Ca2Ni5Cu12 (R-3m) | r2SCAN | frequency of the highest optical mode at q = 0 neglecting LO–TO splitting 317 cm^-1 | lowest optical phonon frequency 78 cm^-1 | frequency of Ca vibrating in phase with its periodic images 183 cm^-1